{"compound": "RuPt", "space_group": "P-6m2", "system": "at 4 GPa", "method": "AM05", "density of states N(E) averaged over approximately EF ± 0.2 eV [states/eV per atom]": 1.326, "mean carrier speed at the Fermi energy [10⁵ m/s]": 3.736}
{"compound": "YP", "space_group": "Fm-3m", "method": "LDA", "density of states N(E) averaged over approximately EF ± 0.2 eV [states/eV per atom]": 0.118, "Hill-averaged shear modulus GH [GPa]": 65.50, "isotropic Young's modulus in the Voigt–Reuss–Hill (VRH) scheme [GPa]": 160.3, "elastic tensor component C11 [GPa]": 236.7, "elastic tensor component C12 [GPa]": 26.54, "elastic tensor component C44 [GPa]": 47.26}
{"compound": "Ti2SiGe", "space_group": "Pmmm", "method": "GGA-PBEsol", "density of states N(E) averaged over approximately EF ± 0.2 eV [states/eV per atom]": 0.578}
{"compound": "AuCuSn2", "space_group": "P-6m2", "system": "-1.6% (0001) biaxial strain", "method": "RPBE", "density of states N(E) averaged over approximately EF ± 0.2 eV [states/eV per atom]": 0.357}